PBEsol run on Cu4ScY3Si4 (#12) (remark: doubtful: the cell and its end members may not have kept one structure) finished: ΔH_mix relative to YCuSi (P63/mmc) and ScCuSi (P63/mmc) = 10.59 meV/atom
BEEF-vdW run on Cu2ScYSi2 (#44) (remark: doubtful: the cell and its end members may not have kept one structure) finished: ΔH_mix relative to YCuSi (P63/mmc) and ScCuSi (P63/mmc) = 23.3 meV/atom